Task: estimate the r2SCAN result for a (11$\bar{2}$0)-oriented BiSnPt$_{2}$ surface (P$\bar{6}$m2).
Answer: work function 4.5 eV

Q: What does r2SCAN give for a (110)-oriented ZnCa$_{3}$O surface (Pm$\bar{3}$m)?
A: The work function is 2.7 eV.